spin-polarized r2SCAN+rVV10 on geometries relaxed without spin gives a short-circuited Pd(111)/Hf0.5Zr0.5O2(111)/Pd(111) capacitor with the film in the ferroelectric Pca2_1 phase (6-cation-layer film, cation-ordered, fcc Pd electrodes strained to the film's lattice, monodomain, sharp interfaces, polarization referenced to the cubic fluorite phase) (remark: the same calculation in HSE06 missed its lab check) an electron barrier height for polarization directed away from the interface of 2.34 eV, an n-type SBH (polarization into the interface) of 2.17 eV, a hole barrier height for polarization directed away from the interface of 2.25 eV and a hole injection barrier at the electrode to which the polarization points of 2.43 eV.
LDA on r2SCAN+rVV10 geometries predicts that a shorted thin-film capacitor of wurtzite-structured AlN(0001) with Co-terminated CoAl(001) as top and bottom electrodes (8-cation-plane slab, CoAl in the CsCl structure epitaxially strained to the slab, atomically abrupt contacts, no domain walls) (remark: the same calculation in HSE06 missed its lab check) has an electron barrier height for polarization directed away from the interface of 2.75 eV, an n-type SBH (polarization into the interface) of 2.22 eV, a hole barrier height for polarization directed away from the interface of 1.56 eV and a hole injection barrier at the electrode to which the polarization points of 2.08 eV.
HSE06 band edges on the r2SCAN+rVV10 line-up predicts that a w-Al0.67Sc0.33N(0001) capacitor (Al(111) electrodes, shorted, V = 0) (8 cation planes thick, ordered alloy with zigzag chains of the rarer cation, fcc Al strained to fit the film, abrupt single-domain model, with 1/3 F added for each outermost cation at its top interface, polarized away from the top interface) (remark: this method missed its lab check; an electrode reconstructed) has an electron barrier height for polarization directed away from the interface of 2.04 eV, an n-type SBH (polarization into the interface) of 1.36 eV, a hole barrier height for polarization directed away from the interface of 2.00 eV and a hole injection barrier at the electrode to which the polarization points of 2.68 eV.
PBEsol on r2SCAN+rVV10 geometries predicts that an orthorhombic (Pca2_1) Hf0.5Zr0.5O2(001) ferroelectric capacitor with Mo(110) electrodes at zero bias (film thickness 8 cation layers, ordered cations, bcc Mo constrained to the film's in-plane lattice, abrupt junctions, one domain, P vs. cubic fluorite, top interface fully Y-substituted in its last cation plane and deficient by 1/2 O per cation of that plane, P towards the substituted interface) (remark: the same calculation in HSE06 missed its lab check) has an electron barrier height for polarization directed away from the interface of 1.26 eV, an n-type SBH (polarization into the interface) of 0.71 eV, a hole barrier height for polarization directed away from the interface of 2.75 eV and a hole injection barrier at the electrode to which the polarization points of 3.30 eV.
RPBE on r2SCAN+rVV10 geometries gives a w-GaN(0001) capacitor (Au(111) electrodes, shorted, V = 0) (ferroelectric: 8 cation layers, single domain, electrodes: FCC Au strained to the ferroelectric, interfaces: abrupt) (remark: the same calculation in HSE06 missed its lab check; in GaN, electron barriers came out too high and hole barriers too low) an electron barrier height for polarization directed away from the interface of 1.54 eV, an n-type SBH (polarization into the interface) of 0.78 eV, a hole barrier height for polarization directed away from the interface of 0.51 eV and a hole injection barrier at the electrode to which the polarization points of 1.26 eV.
RPBE on r2SCAN+rVV10 geometries gives a w-AlN(0001) capacitor (V(110) electrodes, shorted, V = 0) (8-cation-layer monodomain film, abrupt interfaces, body-centered cubic vanadium strained to match) (remark: the same calculation in HSE06 missed its lab check) an electron barrier height for polarization directed away from the interface of 1.49 eV, an n-type SBH (polarization into the interface) of 2.50 eV, a hole barrier height for polarization directed away from the interface of 2.88 eV and a hole injection barrier at the electrode to which the polarization points of 1.86 eV.
HSE06 band edges on the r2SCAN+rVV10 line-up gives (0001)-oriented WZ AlN between two shorted LaNiO3(001) electrodes terminated by LaO planes (ferroelectric thickness 8 cation layers, mismatch strain applied to the cubic perovskite LaNiO3, abrupt junctions, one domain) (remark: this method missed its lab check; an electrode reconstructed; a band edge is near the Fermi level in r2SCAN+rVV10, so carriers may spill into the film) an electron barrier height for polarization directed away from the interface of 4.68 eV, an n-type SBH (polarization into the interface) of 0.27 eV, a hole barrier height for polarization directed away from the interface of 0.83 eV and a hole injection barrier at the electrode to which the polarization points of 5.24 eV.
RPBE on r2SCAN+rVV10 geometries gives a t-phase (P42/nmc) Hf0.5Zr0.5O2(100) capacitor with shorted top and bottom W(110) electrodes (8 cation planes thick, ordered alloy, clamped to the polar phase's lattice, pseudocubic indices, fourfold axis in the plane along the polar phase's long axis, bcc W strained to fit the film, abrupt single-domain model) (remark: the same calculation in HSE06 missed its lab check) an electron barrier height averaged over both interfaces of 0.98 eV and a hole barrier height averaged over both interfaces of 3.38 eV.